Simulation summary

formula  symmetry  system  functional  remark  result
sapphire (Al2O3)  -  carbon at the oxygen position (CO), charge 0, spin 1, about C2 symmetry, nucleus: Al with 5 O at 1.83 to 2.06 Å and 1 C at 2.09 Å, 2.09 Å from the atom with the most spin, mean of 2 alike  DD-PBE0 on HSE06 geometries  -  net spin on the atom (in its Voronoi cell) 0.064 electrons
F⁻-induced scission of the Si-Cl bond of the halogen-etched Si model cluster SiH(SiH3)2-Cl in water  -  3 further explicit waters, etchant at 1 mol/L, associative path  B3LYP-D4/C-PCM  this method missed its lab check; rough, as its top isn't a saddle  Gibbs energy rise at 25 °C (between the two points that set ωB97M-V's barrier) 23.3 kJ/mol
gaseous SiF(NHMe)  -  name: fluoro(methylamido)silicon  binary-encounter-Bethe (BEB) theory on Hartree-Fock orbitals with an ωB97M-V threshold  not checked against measurements  total electron-impact ionization cross section at 10 eV 0.0844 Å²; total electron-impact ionization cross section at 12 eV 0.556 Å²; total electron-impact ionization cross section at 15 eV 1.37 Å²; total electron-impact ionization cross section at 20 eV 2.99 Å²; total electron-impact ionization cross section at 30 eV 5.73 Å²; total electron-impact ionization cross section at 50 eV 8.09 Å²
H interstitial in an Pt(111)/amorphous HfO2/Pt(111) stack  -  1.9 Å from the electrode's outer plane at interface 1, 9.9×10¹³ per cm²  HSE06  one site in one model; run without spin; only its sign was checked against measurements  shift of the electron barrier (positive if the effective work function rises) -0.19 eV
a 5-atom Ta cluster on bare θ-TaN(0001), ending in Ta  -  lowest heaped or upright form  PBEsol  -  shortest Ta-Ta distance within the cluster 2.52 Å; shortest distance to a surface Ta atom 2.68 Å; net Bader charge on the cluster -0.17 e; net Hirshfeld spin moment on the cluster 0.0 μB; adhesion energy against the free cluster frozen in this shape (positive if bound) 17.98 eV
the aqueous cleavage of the Si-O bond of SiF3-OAs(OH)2 (a cluster model of arsenic-doped oxide) by HF with H3O⁺  -  3 further explicit waters, etchant at 1 mol/L, its parts already together, associative path  r2SCAN-D4/SMD//B3LYP-D4  this method missed its lab check; the change with temperature is unreliable  log10 of the Eyring rate per bond in s⁻¹ (80 °C, 1 mol/L of preassociated etchant) 7.1
product complex of the gas-phase protolysis Nb((CH3)3CN)(N(CH3)2)3 + HCl → Nb((CH3)3CN)(N(CH3)2)2Cl + HN(CH3)2  -  singlet  PW6B95-D3(BJ)//ωB97X-D3(BJ)  not checked against measurements  enthalpy at 298 K relative to the separated reactants -154.0 kJ/mol
a-InGaZnO (In:Ga:Zn = 1:1:2)  -  In atom (bonded to 5 O at 2.04 to 2.20 Å) (the higher in coupling of 2 such), defect-free, quenched sample 5  r2SCAN with semicore states  such values missed their lab check, which had only other elements; a learned potential made the glass  quadrupole coupling C_Q of ¹¹⁵In 262 MHz
an O vacancy in amorphous In-Ga-Zn oxide (In:Ga:Zn = 1:3:2)  -  mean over 4 sites with 3 Ga around the O site  HSE06  a learned potential made the glass; probably too shallow; leaves out levels buried in the valence band  filled Kohn-Sham defect level relative to the conduction band minimum (charge 0) -1.96 eV
YCu4Al8  I4/mmm  r2SCAN structure  r²SCAN  -  product ρλ of resistivity and mean free path (constant mean free path, along a) 17.9 ×10⁻¹⁶ Ω m²; product ρλ of resistivity and mean free path (constant mean free path, along c) 16.5 ×10⁻¹⁶ Ω m²; product ρλ of resistivity and mean free path (constant mean free path, from the conductivity's mean over directions) 17.4 ×10⁻¹⁶ Ω m²
amorphous Si40O70 cell representing SiOₓ at x = 1.75  -  reaction Si-Si + H2O → Si-OH + H-Si of one molecule with one Si-Si bond, at one 2.29 Å bond picked for a low transition state and as typical, with the attacked Si bonded to 3 O and 1 Si, and the leaving Si to 3 O and 1 Si at angles of 100°, 109° and 120° to the bond  r2SCAN on r2SCAN+rVV10 geometries  the same calculation in r2SCAN+rVV10 missed its lab check on reaction energies; the glass is a bond-switching model  reaction energy (from the free gas and the empty glass, negative if favourable) 0.33 eV
Ru3 cluster on Rh(111)  -  lowest form found, unreacted with the surface  r2SCAN+rVV10  this method missed its lab check; the slab's magnetism may be an artefact; its magnetic state differs between methods  binding energy per atom against isolated adatoms (positive if bound) 0.52 eV; energy to detach one atom as an isolated adatom 1.03 eV; energy per atom relative to the bulk metal 1.56 eV; binding energy per atom against free atoms (positive if bound) 5.11 eV